Computed values

Within DFT (r2SCAN), an O atom (bonded to 4 In; 3.36 Å from the defect) at interstitial H (charge -1; as a hydroxyl; nearest metals Zn at 2.3 Å, In at 2.4 Å, Zn at 2.4 Å, Zn at 2.5 Å and Zn at 2.8 Å) in a-InGaZnO4 (remark: not checked against measurements; a learned potential made the glass; it may ionize in a larger cell; metals trap two of the electrons, and in HSE06 such forms are almost never as stable as charge +1; includes a lasting rearrangement of the glass; without the cell's charged background, about 0.2 eV higher per unit of positive charge; with the core hole its sign may differ) is found to have an initial-state oxygen 1s core-electron binding energy minus its mean value in the film without defects of -0.14 eV and an initial-state oxygen 1s core-electron binding energy minus that of the same atom without the defect of 0.22 eV.